Calculated properties

[r²SCAN] tetragonal TaCrGaO6(1 1 0) surface (P42nm), terminated by 3 O, with Ga2Cr2Ta2O6 beneath, from the bulk band edges: CBM depth below vacuum = 6.44 eV
[r2SCAN with HSE06 band edges] corundum (aluminum(III) oxide), interstitial H, in the growth that favours it most: defect formation energy of the +1 charge state for E_F at the valence band edge = -1.54 eV, defect formation energy of the 0 charge state for E_F at the valence band edge = 4.38 eV, defect formation energy of the -1 charge state for E_F at the valence band edge = 9.48 eV
[HSE] w-aluminium nitride, Mg-vacancy pair (Mg_Al–v_N): net spin moment at charge +2 = 0 μB, net spin moment at charge +1 = 1 μB, net spin moment at charge 0 = 0 μB, net spin moment at charge -1 = 1 μB, net spin moment at charge -2 = 0 μB
[r2SCAN with HSE06 band edges] tetragonal GaAg2BO4 (I-4), native B interstitial (remark: further charges may be stable): number of unpaired electrons (q = +3) = 0.00, number of unpaired electrons (q = +2) = 1, number of unpaired electrons (q = +1) = 0.00
[r2SCAN with HSE06 band edges] monoclinic lithium azide (LiN3) (C2/m), substitutional O on the N site, site 4i at 0.38 0 0.26, in equilibrium with the phases into which the crystal would decompose: defect formation energy of the +1 charge state for E_F at the valence band edge = 1.89 eV, defect formation energy of the 0 charge state for E_F at the valence band edge = 3.67 eV, defect formation energy of the -1 charge state for E_F at the valence band edge = 5.97 eV, defect formation energy of the -2 charge state for E_F at the valence band edge = 10.60 eV, defect formation energy of the -3 charge state for E_F at the valence band edge = 15.99 eV
[r²SCAN] monoclinic Al3Y2Si2(0 1 0) surface (C2/m), Al3Y2Si2-terminated, with Al3Y2Si2 beneath: Y surface-atom displacement along the outward normal, referenced to the slab center = 0.03 Å, Al surface-atom displacement along the outward normal, referenced to the slab center = -0.02 Å, Si surface-atom displacement along the outward normal, referenced to the slab center = 0.14 Å
[r²SCAN] Cu6Zn3As4S12 (R3), (11-20) surface, ending in CuS over ZnS, from the bulk band edges: ionization potential (IP) = 4.77 eV
[r²SCAN] dolomite-type CaSnB2O6, neutral missing Ca atom, Ca-rich: unrelaxed formation energy E_f = 12.24 eV, change in net magnetisation = 2 μB
[HSE] beta-trisilicon tetranitride, P-Ti pair (P_Si–Ti_Si) (remark: some electrons of P_Si–Ti_Si(-5) may be the host's own; P_Si–Ti_Si(-5) may not be converged): net spin moment at charge -5 = 0 μB
[DD-RSH-CAM] Bi2(SeO3)3 (P21/c), S on O's site, site 4e at 0.06 0.05 0.43: ε(4+/0) − E_v = 2.28 eV, E_c − ε(4+/0) = 3.58 eV
[r²SCAN] orthorhombic BiMg5Y6(0 0 1) surface (Immm), Y2MgBi-terminated, with Y2Mg beneath: WF = 3.64 eV
[r2SCAN+rVV10] rhombohedral SnPbTe2(10-11) surface (R-3m), terminated by a half layer of Sn, with Te beneath: specific surface energy = 0.40 J/m²
[r2SCAN+U] Y0.125Lu0.875VO3 (Pnma), chemically disordered alloy: site-averaged size of the atomic-sphere spin moment on vanadium = 1.52 μB
[r2SCAN with HSE06 band edges] trigonal ordered Cd0.2Zn0.8S (P3m1), missing S atom, site 1b at 1/3 2/3 0.77, in the growth that favours it most (remark: further charges may be stable): E_form (E_F at midgap) = 2.14 eV
[r²SCAN] cubic copper palladium nitride (PdCu3N) (Pm-3m), (1 1 1) slab, terminated by a half layer of N, with PdCu3 beneath: WF = 5.45 eV
[RPA+ on HSE06's orbitals] boron monoarsenide (BAs), diffusion of interstitial Ni, zinc-blende, q=0 (remark: this method missed its lab check): migration energy for three-dimensional diffusion = 1.05 eV